Simulation summary

[r2SCAN meta-GGA] ZnSe (zinc(II) selenide) (space group R3m): Zn–Se nearest-neighbor distance = 2.45 Å
[r2SCAN+rVV10] ordered MgTe0.75S0.25 (space group Pmn21): Mg–S nearest-neighbor distance = 2.46 Å, Mg–Te nearest-neighbor distance = 2.77 Å
[r2SCAN+rVV10] TiP2O6F2 (space group P-3m1): P–O nearest-neighbor distance = 1.51 Å, P–F nearest-neighbor distance = 1.55 Å, Ti–O nearest-neighbor distance = 1.93 Å
[r2SCAN+U] W2NiLi2O8 (space group P-1): W–O nearest-neighbor distance = 1.77 Å, Li–O nearest-neighbor distance = 1.97 Å, Ni–O nearest-neighbor distance = 2.04 Å
[r2SCAN meta-GGA] Os2EuP2 (space group I4/mmm): Os–P nearest-neighbor distance = 2.33 Å, Eu–P nearest-neighbor distance = 3.26 Å
[r2SCAN meta-GGA] CaNb4O8 (space group Cm): Nb–O nearest-neighbor distance = 1.95 Å, Ca–O nearest-neighbor distance = 2.26 Å
[r2SCAN+rVV10] Hg3SeS2 (space group Cmc21): Hg–S nearest-neighbor distance = 2.55 Å, Hg–Se nearest-neighbor distance = 2.65 Å
[r2SCAN+rVV10] ordered Ba0.5Sr0.5Te (space group R-3m): Sr–Te nearest-neighbor distance = 3.36 Å, Ba–Te nearest-neighbor distance = 3.48 Å
[r2SCAN meta-GGA] CdAg2SiTeS3 (space group Cm): Si–S nearest-neighbor distance = 2.13 Å, Si–Te nearest-neighbor distance = 2.52 Å, Ag–S nearest-neighbor distance = 2.55 Å, Cd–S nearest-neighbor distance = 2.57 Å
[r2SCAN meta-GGA] GaZnAgF6 (space group P-31c): Ga–F nearest-neighbor distance = 1.90 Å, Zn–F nearest-neighbor distance = 2.03 Å, Ag–F nearest-neighbor distance = 2.47 Å
[r2SCAN+U] NbNi2BO6 (space group Pnma): B–O nearest-neighbor distance = 1.43 Å, Nb–O nearest-neighbor distance = 1.83 Å, Ni–O nearest-neighbor distance = 2.02 Å
[r2SCAN+rVV10] ordered Zr0.5Ti0.5Se2 (space group P2/m): Ti–Se nearest-neighbor distance = 2.58 Å, Zr–Se nearest-neighbor distance = 2.67 Å
[r2SCAN+rVV10] MgSb2Se4 (space group C2/m): Sb–Se nearest-neighbor distance = 2.62 Å, Mg–Se nearest-neighbor distance = 2.72 Å
[r2SCAN meta-GGA] cubic perovskite silver niobium oxide: Nb–O nearest-neighbor distance = 1.98 Å, Ag–O nearest-neighbor distance = 2.80 Å
[r2SCAN meta-GGA] M'-type ytterbium tantalate: Ta–O nearest-neighbor distance = 1.87 Å, Yb–O nearest-neighbor distance = 2.26 Å
[r2SCAN+U] UNaCs2Cl6 (space group Fm-3m): Na–Cl nearest-neighbor distance = 2.74 Å, U–Cl nearest-neighbor distance = 2.75 Å, Cs–Cl nearest-neighbor distance = 3.88 Å
[r2SCAN+U] CrCuF6 (space group R-3): Cr–F nearest-neighbor distance = 1.88 Å, Cu–F nearest-neighbor distance = 1.91 Å
[r2SCAN+rVV10] InTeS (space group P21/c): In–S nearest-neighbor distance = 2.53 Å, In–Te nearest-neighbor distance = 2.73 Å
[r2SCAN meta-GGA] orthorhombic silver thiogallate: Ga–S nearest-neighbor distance = 2.27 Å, Ag–S nearest-neighbor distance = 2.53 Å
[r2SCAN meta-GGA] Ti2CeO6 (space group C2/c): Ti–O nearest-neighbor distance = 1.88 Å, Ce–O nearest-neighbor distance = 2.23 Å
[r2SCAN meta-GGA] Ag2S2O7 (space group P-1): S–O nearest-neighbor distance = 1.44 Å, Ag–O nearest-neighbor distance = 2.44 Å
[r2SCAN+U] MnPtTeO6 (space group P-31c): Te–O nearest-neighbor distance = 1.95 Å, Pt–O nearest-neighbor distance = 2.01 Å, Mn–O nearest-neighbor distance = 2.21 Å
[r2SCAN meta-GGA] BeCd4S5 (space group I-4): Be–S nearest-neighbor distance = 2.14 Å, Cd–S nearest-neighbor distance = 2.53 Å
[r2SCAN meta-GGA] FeSb2O6 (space group P42/mnm): Sb–O nearest-neighbor distance = 2.00 Å, Fe–O nearest-neighbor distance = 2.05 Å